Computed values

Formula	Symmetry	Theory	Result	measured
SnPdF8	No. 12	DFT-r2SCAN	calculated density 4.80 g/cm3; energy relative to the most stable decomposition products 57 meV/atom; cohesive energy of the solid 3.37 eV/atom	-
ZnBiNaO4	No. 7	DFT-r2SCAN	calculated density 6.00 g/cm3; cohesive energy of the solid 3.56 eV/atom	-
BiMn2Ba2Sb3	No. 44	r²SCAN+rVV10	calculated density 6.40 g/cm3; cohesive energy of the solid 3.59 eV/atom	-
Pd6Ge2P	No. 189	DFT-r2SCAN	calculated density 10.24 g/cm3; energy relative to the most stable decomposition products -5 meV/atom; cohesive energy of the solid 4.49 eV/atom; N(EF) 0.17 per eV per atom	-
CuPbO2	No. 74	DFT-r2SCAN	calculated density 8.87 g/cm3; energy relative to the most stable decomposition products 37 meV/atom; cohesive energy of the solid 4.07 eV/atom	-
VCr4FeS8	No. 10	DFT-r2SCAN	calculated density 4.03 g/cm3; energy relative to the most stable decomposition products 20 meV/atom; cohesive energy of the solid 4.37 eV/atom	-
Al5CoV	No. 123	DFT-r2SCAN	calculated density 3.93 g/cm3; energy relative to the most stable decomposition products 68 meV/atom; cohesive energy of the solid 4.22 eV/atom; N(EF) 0.43 per eV per atom	-
LuLi	No. 221	DFT-r2SCAN	calculated density 6.34 g/cm3; energy relative to the most stable decomposition products 202 meV/atom; cohesive energy of the solid 2.75 eV/atom; N(EF) 0.81 per eV per atom	-
Co4CaAs3	No. 123	DFT-PBE	calculated density 6.81 g/cm3; energy relative to the most stable decomposition products 29 meV/atom; cohesive energy of the solid 4.28 eV/atom; N(EF) 0.54 per eV per atom	-
RuLi2SbO6	No. 148	DFT-r2SCAN	calculated density 5.04 g/cm3; energy relative to the most stable decomposition products 23 meV/atom; cohesive energy of the solid 4.52 eV/atom	-
CsNiPdF5	Imma	r²SCAN+U	calculated density 5.07 g/cm3; energy relative to the most stable decomposition products -1 meV/atom	-
ε-NbN	No. 194	DFT-PBE	calculated density 8.15 g/cm3; energy relative to the most stable decomposition products 204 meV/atom; cohesive energy of the solid 7.08 eV/atom; N(EF) 0.62 per eV per atom	NbN (NaCl type, Fm-3m): cohesive energy 7.405 eV per atom; NbN (fcc, Fm-3m): density 8.4 g/cm³ (298 K)
CoTcZr2	No. 225	DFT-r2SCAN	calculated density 8.25 g/cm3; energy relative to the most stable decomposition products -12 meV/atom; cohesive energy of the solid 5.98 eV/atom; N(EF) 0.43 per eV per atom	-
NbOF3	No. 44	r²SCAN+rVV10	calculated density 4.30 g/cm3; cohesive energy of the solid 5.67 eV/atom	-
NiCoW2Si2	No. 63	DFT-r2SCAN	calculated density 12.45 g/cm3; cohesive energy of the solid 6.16 eV/atom; N(EF) 0.50 per eV per atom	-
LiCaF3	Cmcm	r²SCAN+rVV10	calculated density 2.99 g/cm3; energy relative to the most stable decomposition products 52 meV/atom; cohesive energy of the solid 5.09 eV/atom	-
Rh2La3Te2	No. 166	DFT-PBE	calculated density 7.08 g/cm3; energy relative to the most stable decomposition products -1 meV/atom; cohesive energy of the solid 5.34 eV/atom; N(EF) 0.39 per eV per atom	-
Be2LiBC2	No. 139	DFT-r2SCAN	calculated density 1.98 g/cm3; energy relative to the most stable decomposition products 228 meV/atom; cohesive energy of the solid 5.24 eV/atom	-
V4Rb2O9	No. 12	DFT-r2SCAN	calculated density 3.48 g/cm3; energy relative to the most stable decomposition products 95 meV/atom; cohesive energy of the solid 5.55 eV/atom; N(EF) 0.26 per eV per atom	-
BaCoF4	I41/a	PBE+U	calculated density 4.33 g/cm3	BaCoF4 (Cmc21): density 4.98 g/cm³ (single crystal)
Cs3NiSiO5	P21	r²SCAN+U	calculated density 4.09 g/cm3	-
Co2S	No. 225	DFT-PBE	calculated density 7.34 g/cm3; energy relative to the most stable decomposition products 148 meV/atom; cohesive energy of the solid 4.56 eV/atom; N(EF) 0.95 per eV per atom	-
SnSi2S6	No. 43	r²SCAN+rVV10	calculated density 2.70 g/cm3; energy relative to the most stable decomposition products 35 meV/atom; cohesive energy of the solid 4.15 eV/atom	-
Rb3Sb7	No. 146	r²SCAN+rVV10	calculated density 3.84 g/cm3; cohesive energy of the solid 2.46 eV/atom	-
tetragonal BiOI	-	r²SCAN+D3	calculated density 7.91 g/cm3; energy relative to the most stable decomposition products -39 meV/atom	density 7.92 g/cm³
Cu2Mg2Sr3P4	No. 164	DFT-r2SCAN	calculated density 3.90 g/cm3; energy relative to the most stable decomposition products 11 meV/atom; cohesive energy of the solid 3.78 eV/atom	-
KSr2PCl2	P-3m1	DFT-r2SCAN	calculated density 2.88 g/cm3; cohesive energy of the solid 3.78 eV/atom	-
HgHf	No. 129	DFT-r2SCAN	calculated density 14.69 g/cm3; energy relative to the most stable decomposition products 42 meV/atom; cohesive energy of the solid 3.50 eV/atom; N(EF) 0.69 per eV per atom	-
MnAg2O4Cl	No. 129	r²SCAN+rVV10	calculated density 5.06 g/cm3; energy relative to the most stable decomposition products 83 meV/atom; cohesive energy of the solid 3.73 eV/atom	-
Li4SnS4	C2/c	DFT-PBEsol	calculated density 2.70 g/cm3	Li4SnS4 (orthorhombic, Pnma): density 2.6 g/cm³ (100 K, X-ray density)
SnMn4Te2	No. 139	r²SCAN+rVV10	calculated density 5.49 g/cm3; energy relative to the most stable decomposition products 80 meV/atom; cohesive energy of the solid 3.47 eV/atom	-
LaBC5	Pm	DFT-r2SCAN	calculated density 4.51 g/cm3; cohesive energy of the solid 7.02 eV/atom; N(EF) 0.138 per eV per atom	-